{"formula": "gaseous AsHBr2⁻", "case": "doublet, anion of: dibromoarsine", "xc": "ωB97X-D3(BJ)", "harmonic frequency ω_1 (of 6 modes, lowest first) [cm-1]": 36, "harmonic frequency ω_2 (of 6 modes, lowest first) [cm-1]": 94, "harmonic frequency ω_3 (of 6 modes, lowest first) [cm-1]": 154, "harmonic frequency ω_4 (of 6 modes, lowest first) [cm-1]": 157, "harmonic frequency ω_5 (of 6 modes, lowest first) [cm-1]": 826, "harmonic frequency ω_6 (of 6 modes, lowest first) [cm-1]": 2278}
{"formula": "[GaCl3(OH)]⁻ in aqueous solution", "case": "tetrahedral, singlet", "xc": "ωB97M-V/SMD//B3LYP-D4 with no outer waters", "HOMO energy [eV]": -10.490, "LUMO eigenvalue (state may have diffuse character) [eV]": 0.449, "solvation free energy (continuum model) [kJ mol⁻¹]": -202.6, "dipole moment about the center of mass [D]": 1.95}
{"formula": "2,2,6,6-tetramethyl-3,5-heptanedione (enol) adsorbed on amorphous Al2O3 with 7.2 OH per nm²", "case": "coverage 0.45 per nm², intact", "xc": "r²SCAN+rVV10", "remark": "one small patch, and a learned potential made the glass; the surface is metastable, as it has a lower form", "adsorbate charge state from Bader charge analysis (net charge, electron gain negative) [e]": -0.02, "VL shift upon adsorption [eV]": -0.59}
{"formula": "Al3Sc", "sg": "Pm-3m", "case": "free-standing 1.02 nm thick (100) film, 5 atomic layers, both faces Al-terminated, 300 K, current along [011]", "xc": "r2SCAN", "remark": "not checked against measurements", "G_ball/W [G₀/nm]": 6.94, "ballistic conductance per unit area [×10¹⁵ S/m²]": 0.527, "ratio of ballistic conductance per cross-sectional area to that of the bulk": 0.922, "conductivity normalised by its bulk value at the same constant τ": 0.841}
{"formula": "free-standing HfO2 slab (parent phase: polar orthorhombic Pca21, orientation: (110), cation layers: 3)", "case": "polar axis c, bare", "xc": "r²SCAN+rVV10", "remark": "not checked against measurements; it may have no barrier to the lower form; only metastable", "layer-averaged bond length for cation layer 1 (layer 1 outermost, both faces averaged) [angstrom]": 2.046, "layer-averaged bond length for cation layer 2 (layer 1 outermost, both faces averaged) [angstrom]": 2.133}
{"formula": "single C-for-S substitution in a freestanding 2H-WS2 monolayer strained in plane to εxx = εyy = +4%", "xc": "dielectric-dependent range-separated hybrid r²SCAN", "q at EF = E_VBM + Eg/2 [e]": 0.00, "upper end of the range of stable charges [e]": 0.00, "lower end of the range of stable charges [e]": -1}
{"formula": "the gas-phase dissociation GaHEt → GaEt + H", "xc": "ωB97M-V//ωB97X-D3(BJ)", "remark": "not checked against measurements", "bond strength (BDE, 0 K) [eV]": 1.62}
{"formula": "isomerization of the cyclic adsorbate cyclo[C(O)CCHCHCH]* to ring-opened CHCHCHCCO* on Cu(111)", "xc": "rev-vdW-DF2", "remark": "not checked against measurements", "reaction energy E_rxn, non-interacting separate adsorbates [eV]": 0.61}